Computed values

Q: What does r²SCAN give for indium at the Σ5 (210)[001] symmetric tilt grain boundary in bcc molybdenum (solute concentration at the boundary of 1 atom/0.89 nm²) (remark: only its sign was checked against measurements)?
A: The Rice-Wang change in cleavage work per impurity atom (negative when embrittling), impurity left in place on cleavage is -1.06 eV and the solute-induced change in work of separation, without solute migration to a more stable surface site is -0.19 J m⁻².

Task: estimate the ωB97M-V/C-PCM//B3LYP-D4 result for the wet chemical oxidation of the Ge-Si bond in SiGe (cluster model Ge(SiH<sub>3</sub>)(OH)<sub>2</sub>-SiH<sub>3</sub>) by aqueous H<sub>2</sub>O<sub>2</sub> (4 additional explicit water molecules, 1 M etchant, stepwise oxidation) (remark: this method missed its lab check; the change with temperature is unreliable; ωB97M-V's barriers for Ge and SiGe are far above those from measured etch rates).
Answer: base-10 logarithm of the per-bond Eyring rate in s⁻¹ at 80 °C and an etchant concentration of 1 mol L⁻¹ -2.7

Task: estimate the HSE06 result for a near-interface N vacancy in SiO<sub>2</sub>/Si<sub>3</sub>N<sub>4</sub> (site in the amorphous Si<sub>3</sub>N<sub>4</sub> film, 4.6 Å off interface 1, CN = 3 (Si)) (remark: one site in one model; the glass itself may hold the carrier; this method missed its lab check; includes rebonding).
Answer: vertical CTL (-2 → -1) referenced to the VBM of a-Si<sub>3</sub>N<sub>4</sub> 2.18 eV, ionic relaxation energy in charge state -1 after a vertical transition from charge state -2 1.68 eV and mass-weighted structural difference between the equilibrium geometries in charge states -1 and -2 13.9 amu^½ Å

Task: estimate the LDA result for Mg-doped polar orthorhombic HfO<sub>2</sub> (Pca2₁) with Mg on 3.12% of cation sites and charge-compensating vacancies on 1.56% of O sites (fully relaxed, one Hf<sub>31</sub>MgO<sub>63</sub> SQS, uniform shift-across (SA) switching path through Pbcm, O passing through the cation planes) (remark: the same calculation in r2SCAN+rVV10 missed its lab check; real films switch at far lower fields).
Answer: E<sub>c</sub> (intrinsic, max. path slope, forward) 18.0 MV/cm and backward intrinsic coercive field (maximum-slope estimate from the switching path) 17.9 MV/cm